Calculated properties

crystal & symmetry & theory & remark & result \\
\hline
Co3Pd2Si5 & P4/mmm & mBEEF & doubtful: it includes the strain energy of another functional's geometry & ΔE$_f$ -0.29 eV per atom \\
monoclinic lanthanum manganese aluminum carbide La$_2$Mn$_2$Al$_2$C & C2/m & BLYP & - & total magnetic moment per atom 0.58 μB/atom \\
hexagonal UPdZn intermetallic & P-62m & BEEF-vdW & not the ground state & DOS near E$_F$ (about ±0.2 eV) 1.508 states/eV per atom; spin polarization ratio near the Fermi energy 45.32 %; largest local magnetic moment (spin contribution) 2.345 Bohr magnetons \\
cubic CrFe$_2$Al intermetallic & F-43m & r²SCAN & - & DOS near E$_F$ (about ±0.2 eV) 0.870 states/eV per atom; average band velocity magnitude at E$_F$ 1.994 10⁵ m/s; spin polarization ratio near the Fermi energy 29.13 %; modulus of rigidity (Hill average) 75.28 GPa; isotropic Young's modulus in the Voigt–Reuss–Hill (VRH) scheme 186.0 GPa; elastic stiffness c11 167.6 GPa \\
orthorhombic Sc$_4$GeSe$_3$ & Pmmm & r²SCAN & - & volume 20.7 Å^3/atom \\
monoclinic cobalt aluminum silicide CoAl$_2$Si$_2$ & C2/m & TM & doubtful: it includes the strain energy of another functional's geometry & ΔE$_f$ -0.33 eV per atom \\
Fe4Pt3Pd & C2/m & GGA-PBEsol & - & D$_{calc}$ 14.22 g/cm3; average nearest-neighbor distance 2.642 Å; unit cell dimension a 8.337 Å; b-axis lattice constant 3.796 Å; c lattice constant 7.584 Å; conventional unit cell angle β 117.1 deg \\
orthorhombic W$_3$ZrS$_6$Te$_2$ & Imm2 & rVV10 & - & volume 21.7 Å^3/atom \\